At the RPBE level, the Ni4Sb3Te5 (10-11) surface (space group R3, #146) (remark: on the Te side of (10−11), next to Ni) shows a barrier to splitting gaseous H2 in RPBE of 0.925 eV and a transition-state energy for splitting H2 in RPBE of 0.93 eV.
According to RPBE, the ZrFe2Si2 (001) surface (space group I4/mmm, #139) (remark: on the Zr side of (001), next to Si and Zr) has a barrier to splitting gaseous H2 in RPBE of 0.55 eV, a barrier to splitting adsorbed H2 in RPBE of 0.66 eV, a transition-state energy for splitting H2 in RPBE of 0.55 eV and an energy of H2's fragments side by side in RPBE of 0.00 eV.